First-principles data

formula	case	method	remark	transition level above valence band of GaAs (+1/-1) [eV]
interstitial H close to the interface of Al2O3 on the As-terminated (001) surface of GaAs	d = 1.0 Å into GaAs from interface #2, lower As-term. GaAs(001) face/Al2O3, CN = 1 (As) for q = +1, CN = 1 (As) for q = -1	HISS	one site in one model; the same calculation in HSE06 missed its lab check	1.06